DFT results

formula	space group	case	theory	remark	result
CaZn2PBr3	Pm, no. 6	-	PET-OMAD-S+D3(BJ) (machine-learned potential)	-	enthalpy of formation -1.08 eV/atom
PtZnAg2	P4mm	-	RPA@r²SCAN	-	enthalpy of formation -0.22 eV/atom
SrAl2TeSe3	Aem2, no. 39	-	PBEsol	-	low-frequency dielectric constant 10.4
WNi4	I4/m	+2.4% uniaxial strain along [110], other dimensions held	r2SCAN	without LO-TO splitting	ω_max(Γ) 261 cm-1
RbAlPH	P6_3mc, no. 186	biaxial ε∥ = -1.5%, (0001) plane	B3LYP+SOC	-	lowest q = 0 optical phonon frequency ν_opt (minus sign if imaginary) 58.53 cm-1
Zn2Hg3STe4	Cm, no. 8	-	MACE-MPA-0 (machine-learned potential)	-	elastic Debye temperature θD 163.7 K
Al5P2As3	I-4m2	-	HSE06	doubtful	electron band mass 0.32 mₑ
BePbS2	Pmc2_1, no. 26	-	vdW-DF3-opt1	-	lowest q = 0 optical phonon frequency ν_opt (minus sign if imaginary) 36.73 cm-1
YFe2Si2	I4/mmm, no. 139	-	vdW-DF3-opt2	-	density of states N(E) averaged over approximately EF ± 0.2 eV 0.929 states/eV per atom
LiSbSe2	R-3m, no. 166	-	PBEsol	-	electron band mass 0.17 mₑ
MgV2S6	C2/m, no. 12	biaxial ε∥ = -3%, (001) plane	SOGGA11-X	-	computed electronic band gap 3.13 eV
Cd3PbSe4	Pm-3m	-	HSE06	-	enthalpy of formation -0.56 eV/atom